First-principles data

Calculations on Rb2WBr6 (space group Fm-3m) with HSE06 yield a density of states within about 0.2 eV of the Fermi level of 1.166 states/eV per atom. With rVV10, we obtain for SnCuPtSc (space group F-43m) (on the lattice of ScPtCuGa) a density of states within about 0.2 eV of the Fermi level of 0.328 states/eV per atom and a mean Fermi velocity of 4.991 10⁵ m/s. With optB88-vdW, we obtain for IrFe3N (space group Pm-3m) a density of states within about 0.2 eV of the Fermi level of 1.028 states/eV per atom, a spin polarisation near the Fermi level of -18.98 % and a largest spin moment on one atom of 2.210 μB. Calculations on NiLaSb (space group P6_3/mmc) (+1.2% biaxial strain in the (10-10) plane) with r2SCAN yield a density of states within about 0.2 eV of the Fermi level of 0.453 states/eV per atom, an energy relative to the unstrained cell of 2.041 meV/atom and a mean in-plane stress, positive in tension of 1.189 GPa.